| Crystal | Symmetry | System | Theory | Remark | Result |
|---|---|---|---|---|---|
| OH-terminated amorphous Al2O3 (7.2 OH nm⁻²) | - | surface O atom (bonded to H, and to O of the adsorbate; accepting an H bond from O; 0.2 Å above the adsorbate-free surface's top heavy atom) beside reacted atomic O (turned into HO2 (with OH from the slab, on Al)), coverage = 0.90/nm2 | r²SCAN ΔSCF on r²SCAN+rVV10 geometries | one small patch, and a learned potential made the glass; the surface is metastable, as it has a lower form; other products may be lower | initial-state part of the O 1s shift (relative to the substrate's own line) 2.10 eV |
| amorphous In-Ga-Zn oxide (In:Ga:Zn = 5:1:3) | - | O atom (bonded to 2 In, 1 Ga and 1 Zn at 1.85 to 2.23 Å), defect-free, quenched sample 1 | HSE06 on r²SCAN geometries | such values missed their lab check; a learned potential made the glass | quadrupole coupling C_Q of ¹⁷O 3.09 MHz |
| (In, Nb) co-doped monoclinic HfO2 (P21/c) with 3.12% In and 3.12% Nb on the cation sites | - | stress-free, Hf30InNbO64 SQS supercell, one configuration | HSE06 | not checked against measurements | mean optical permittivity 4.31 |
| bixbyite In2O3 | Ia-3 | Li at the In position, In site type: 6 × O at mean 2.19 Å, spin polarization 1 μB at q = -1 and 0 μB at q = -2 | HISS | one charge is never the lowest (negative U); the host also self-traps holes; from an extrapolated curve; such barriers missed their lab check, and real ones can be far lower | classical capture barrier from the configuration-coordinate curves (hole capture at charge -2) 0.10 eV |
| gaseous Al(Me-amd) | - | name: (N,N'-dimethylacetamidinato)aluminium | CCSD(T)//ωB97X-D3(BJ) | not checked against measurements | vertical ionization energy 6.94 eV; adiabatic ionization energy 6.63 eV |
| Si3H8(a) + Cl(a) → SiH3SiH2SiH2(a) + HCl(a) on NiSi2(111) (Si-terminated) | - | - | harmonic transition-state theory on r²SCAN+rVV10//rev-vdW-DF2 | the same calculation in rev-vdW-DF2 missed its lab check on barriers | log10 of the forward rate constant in s⁻¹ (200 °C, per site at unit coverages) -3.1; log10 of the forward rate constant in s⁻¹ (300 °C, per site at unit coverages) -0.4; log10 of the forward rate constant in s⁻¹ (400 °C, per site at unit coverages) 1.6; log10 of the backward rate constant in s⁻¹ (300 °C, per site at unit coverages) 4.7 |
| hydrogen outdiffusion at the iridium (111) surface | - | 9 H adatoms per cell (15.5 per nm²), the least tightly bound one going from its lowest-energy absorbed state 2.15–4.3 Å deep to the lowest-energy one up to 2.15 Å deep, the rest staying on the surface | rev-vdW-DF2 | not checked against measurements | overall barrier (without zero-point energy) 0.29 eV; zero-point correction to the barrier 0.13 eV; rate prefactor (300 °C) 3.7e+12 s⁻¹ |
| an O vacancy holding one H in amorphous In-Ga-Zn oxide (In:Ga:Zn = 1:2:1) | - | charge +1, with H bonded to Ga at 1.55 Å, and 2.72 Å from the nearest O | r²SCAN | a learned potential made the glass; this method's wavenumbers just missed their lab check | highest harmonic wavenumber of H 1969 cm-1; Bader charge of H -0.38 e |
| zirconium-doped R3m InGaZnO4 with a dopant concentration of 1.4×10²¹ cm⁻³ (11.1% of the zinc sites) | - | layered Ga/Zn ordering, periodically repeated neutral impurities, r2SCAN lattice of the pure host crystal, spin-orbit coupling not included | LAK on r²SCAN geometries | not checked against measurements | Fermi level above the conduction band edge (undoped host with as many electrons in jellium) 1.855 eV |
| amorphous SiO2 surface with an OH density of 4.1 nm⁻² | - | HfI4 adsorbed on a full inhibitor layer of (dimethylamino)trimethylsilane (bound by SiMe3(NMe2) + H* → SiC3H9* + C2H7N; 2.8 per nm²), less one molecule per cell,, in-plane cell area 1.45 nm², pressure of the gas 10 Pa | transition-state theory on ωB97M-V//r²SCAN+rVV10 | not checked against measurements; one patch of a glass that a learned potential made; the slab has a lower form; with estimated vibrations | log10 of the equilibrium fractional coverage by the intact molecule, ignoring reactions (250 °C) -4.5 |
| GaP | - | H-Si pair (H_{i}–Si_{Ga}), lowest-energy configuration for each charge state | DD-r²SCAN | the pair may not be bound; not checked against measurements | transition level above valence band (+2/0) 0.58 eV; pressure coefficient of the transition level's height above the valence band (+2/0) -35 meV/GPa; pressure coefficient of the transition level's depth below the conduction band (+2/0) 17 meV/GPa |
| BaGa4 | I4/mmm | at the r2SCAN equilibrium geometry | LAK | - | product ρλ of resistivity and mean free path (constant mean free path, along a) 17.8 ×10⁻¹⁶ Ω m²; product ρλ of resistivity and mean free path (constant mean free path, along c) 33.5 ×10⁻¹⁶ Ω m²; product ρλ of resistivity and mean free path (constant mean free path, from the conductivity's mean over directions) 21.1 ×10⁻¹⁶ Ω m² |
| the reaction CCHCHCHCHO* → CCHCHCHCO* + H* on Ni(111) | - | - | RPBE//rev-vdW-DF2 | - | activation barrier from the adsorbed reactant 0.63 eV |
| amorphous 3:1:2 indium-gallium-zinc oxide | - | In atom (with a share of the trapped electrons; neighbours O at 2.17, 2.19 and 2.24 Å; nearest metal Zn at 3.09 Å; 2.58 Å from the defect) at interstitial H (charge -1; as a hydroxyl; nearest metals Ga at 2.4 Å, In at 2.6 Å, In at 2.7 Å, Zn at 3.3 Å and In at 3.6 Å) | r²SCAN ΔSCF | not checked against measurements; a learned potential made the glass; it may ionize in a larger cell; metals trap two of the electrons, and in HSE06 such forms are almost never as stable as charge +1; without the cell's charged background, about 0.2 eV higher per unit of positive charge | core-level In 3d binding-energy shift (relative to its element's mean in the defect-free film) -1.15 eV |
| single Mn atom on freestanding graphene containing a C monovacancy at 6% biaxial tension | - | - | RPBE on r²SCAN+rVV10 geometries | not checked against measurements; leaving the opening costs more | barrier to pass through the sheet from where it lands 0.94 eV |
| amorphous TiO2 surface with an OH density of 4.1 nm⁻² | - | reaction [C4H12NSi]* + Ru(tmm)(CO)3 → [C4H12NSi]Ru(tmm)(CO)2* + CO (Ru(tmm)(CO)3 = tricarbonyl(trimethylenemethane)ruthenium) at a full inhibitor layer of bis(dimethylamino)dimethylsilane (bound by SiMe2(NMe2)2 + H* → SiC4H12N* + C2H7N; 2.0 per nm²), less one molecule per cell,, 1.46 nm² surface unit cell | r²SCAN+rVV10 | an unconfirmed saddle; one patch of a glass that a learned potential made | Bader charge of the reacting N atom at the transition state -1.52 e; Bader charge of the reacting Ru atom at the transition state 0.83 e; Bader charge of the reacting C atom at the transition state 1.17 e |
| a-InGaZnO4 obtained at a quenching rate of 270 K ps⁻¹ | - | Ga atom (bonded to 4 O; 3.40 Å from the defect) at an O vacancy holding one H (charge +1; as H on metal; the missing O was bonded to 1 In and 3 Zn; nearest metals Zn at 1.9 Å, Zn at 2.3 Å, In at 2.6 Å, Zn at 2.9 Å and Ga at 3.2 Å) | r²SCAN | not checked against measurements; a learned potential made the glass; includes a lasting rearrangement of the glass; without the cell's charged background, about 0.2 eV higher per unit of positive charge; with the core hole its sign may differ | initial-state Ga 1s binding-energy shift (relative to its element's mean in the defect-free film) -0.52 eV; initial-state Ga 1s binding-energy shift (relative to the same atom without the defect) -0.43 eV |
| MoH2(cyclo[CCHCHCHCH])Cp adsorbed on Si-terminated hexagonal MoSi2(10-11) | - | - | r²SCAN+rVV10//rev-vdW-DF2 | the same calculation in rev-vdW-DF2 missed its lab check | formation energy (against Mo(s), CH4(g) and H2(g)) 10.67 eV |
| gaseous PtCl⁺ | - | cation of: platinum monochloride | ωB97M-V//ωB97X-D3(BJ) | - | ground-state spin multiplicity 3 |
| the gas-phase dissociative ionization e⁻ + IrCp(CO)(py) → Ir(CO)(py)⁺ + Cp + 2 e⁻ | - | py: pyridine | PBE0-D3(BJ)//ωB97X-D3(BJ) | not checked against measurements | thermochemical threshold energy at 0 K 10.13 eV |
| Ge-H cleavage reaction between F⁻(aq) and the Ge(SiH3)2(OH)-H cluster model of SiGe | - | 3 additional explicit water molecules, 1 M etchant, associative mechanism | ωB97M-V/C-PCM//B3LYP-D4 | this method missed its lab check; the change with temperature is unreliable; ωB97M-V's barriers for Ge and SiGe are far above those from measured etch rates | log10 of the Eyring rate per bond in s⁻¹ (80 °C, 1 mol/L of etchant) -8.7 |
| the gas-phase reaction [BeF2]2 → 2 BeF2 | - | - | a collision-limit estimate on CCSD(T)//PBE0-D3(BJ) | not checked against measurements | log10 of an upper bound on the high-pressure rate constant in s⁻¹ (200 °C) 0.5; log10 of an upper bound on the high-pressure rate constant in s⁻¹ (300 °C) 3.3; log10 of an upper bound on the high-pressure rate constant in s⁻¹ (400 °C) 5.3 |
| β-Si3N4 | P63/m | Si-Al pair (Si_{N}–Al_{Si}), +2 charge state, on the 3-fold coordinated N site (N–Si = 1.73 Å) | r²SCAN | such values missed their lab check | initial-state N 1s binding-energy shift from the perfect crystal (one atom 1.4 Å from the defect's centre) 2.26 eV; initial-state N 1s binding-energy shift from the perfect crystal (one atom 1.9 Å from the defect's centre) 0.88 eV; initial-state N 1s binding-energy shift from the perfect crystal (one atom 2.0 Å from the defect's centre) 0.43 eV; initial-state N 1s binding-energy shift from the perfect crystal (one atom 3.0 Å from the defect's centre, the lower in value of 2 sorts there) 2.25 eV; initial-state N 1s binding-energy shift from the perfect crystal (one atom 3.0 Å from the defect's centre, the higher in value of 2 sorts there) 2.93 eV; initial-state N 1s binding-energy shift from the perfect crystal (one atom 4.2 Å from the defect's centre, the lower in value of 2 sorts there) 0.89 eV |
| intermediate complex in the ligand exchange Al(CH3)2Cl + AlH3 → AlH(CH3)Cl + AlH2(CH3) in the gas phase | - | 2S+1 = 1, both reactant-side and product-side bonds present | r²SCAN-D4//ωB97X-D3(BJ) | not checked against measurements | enthalpy at 298 K relative to the separated reactants -119.0 kJ/mol |
| pyrite-type SiP2 | Pa-3 | - | optB88-vdW//rev-vdW-DF2 | not checked against measurements | energy of formation (from solid Si and black phosphorus) -0.10 eV per atom |
| gas-phase dissociative ionization e⁻ + GaMe3(NMe3) → GaMe3 + NMe3⁺ + 2 e⁻ | - | - | PBE0-D3(BJ)//ωB97X-D3(BJ) | not checked against measurements | thermochemical threshold energy at 0 K 8.38 eV |
| Si2Cl6 adsorbed at the bare (-111) face of monoclinic HfO2 | - | adsorbed as the whole molecule, 0.76 per square nanometre | r²SCAN+rVV10 | at best metastable, as a reacted form is lower in r2SCAN+rVV10 | shortest bond from adsorbate Cl to surface Hf 2.70 Å; shortest bond from adsorbate Si to surface O 1.64 Å; largest change in Si-Cl bond length on adsorption 0.332 Å; largest change in Si-Si bond length on adsorption 0.048 Å |
| tetragonal (P42/nmc) HfO2 with Be on 9.38% of the cation sites and compensating vacancies on 4.69% of the O sites | - | stress-free, one quasi-random Hf29Be3O61 cell | LDA | the same calculation in r2SCAN+rVV10 missed its lab check; the polar phase is strongly distorted; a more distorted form of the stress-free polar phase is lower; the tetragonal cell is distorted, and is tetragonal only on average | energy relative to the polar Pca21 phase -80.4 meV per formula unit |
| otherwise clean Si(001)-2×1 | - | reaction SiHCl* → Si* + HCl(g) (elimination from an adsorbed fragment; the group's Cl leaves with one of its own H atoms) bridging the two atoms of one dimer (Si and Si), 2.36 nm² cell | r²SCAN+rVV10 | not checked against measurements | reaction energy (to the separated products) 2.62 eV |
| amorphous indium zinc oxide with an atomic In:Zn ratio of 1:3 | - | Zn atom (bonded to 5 O; 3.66 Å from the defect) at interstitial H (charge -1; as H on metal; nearest metals Zn at 1.6 Å, Zn at 1.8 Å, In at 2.2 Å, Zn at 2.6 Å and Zn at 3.4 Å) | r²SCAN | not checked against measurements; a learned potential made the glass; usually not the lowest form at this charge; includes a lasting rearrangement of the glass; without the cell's charged background, about 0.2 eV higher per unit of positive charge; with the core hole its sign may differ | initial-state Zn 1s binding-energy shift (relative to its element's mean in the defect-free film) -0.07 eV; initial-state Zn 1s binding-energy shift (relative to the same atom without the defect) 0.01 eV |
| Ge(100)-(2×1) surface made up of H–Ge–Ge–OH dimers with all OH groups on one side of the row | - | band of the antisymmetric C-H stretch of CH3 bonded to N (the 2nd highest in wavenumber of 3 such; one mode per cell) at the reacting site after the step O-H* + Hf(NEtMe)4 → O-Hf(NEtMe)3* + HNEtMe, 1.3 nm² supercell | r²SCAN+rVV10 | the product may have lower forms | harmonic wavenumber 3049 cm-1; anharmonic wavenumber (Morse estimate) 2919 cm-1; harmonic wavenumber with D in place of H 2256 cm-1 |
| aqueous cleavage of the Si-O bond of Si(OSi(OH)3)(OH)2-OSi(OH)3 (a cluster model of SiO2) by HF2⁻ | - | 3 additional explicit water molecules, 1 M etchant, associative mechanism | ωB97M-V/C-PCM//B3LYP-D4 | this method missed its lab check | Gibbs energy of the reactant complex relative to the separated reactants (25 °C) -16.0 kJ/mol; Gibbs energy of the first transition state relative to the separated reactants (Si-F forms and H transfer, 25 °C) 28.4 kJ/mol; Gibbs energy of the first intermediate relative to the separated reactants (adduct, 25 °C) 20.1 kJ/mol; Gibbs energy of the second intermediate relative to the separated reactants (adduct, 25 °C) 19.1 kJ/mol; Gibbs energy of the third transition state relative to the separated reactants (Si-O breaks, 25 °C) 25.0 kJ/mol; Gibbs energy of the product complex relative to the separated reactants (25 °C) -9.9 kJ/mol |